[transition-state theory on r2SCAN+rVV10 (no better than guessing on published processes)] clean ruthenium (0001) versus OH-terminated amorphous HfO2 (6.7 OH/nm²), initial uptake of tricarbonyl(trimethylenemethane)ruthenium after the inhibitor acetic acid (100 Pa; a full layer wherever it stays), precursor at 10 Pa (remark: this method missed its lab check on sticking probabilities; first steps on ideal surfaces, not a film's selectivity; one patch of a glass that a learned potential made; this approach missed its lab check on selectivity; uptake on HfO2 may be too high; uptake on Ru(0001) is rough): log10(R_Ru(0001)/R_HfO2) for uptake at 150 °C = -8.3, log10(R_Ru(0001)/R_HfO2) for uptake at 250 °C = -6.9, log10(R_Ru(0001)/R_HfO2) for uptake at 350 °C = -5.9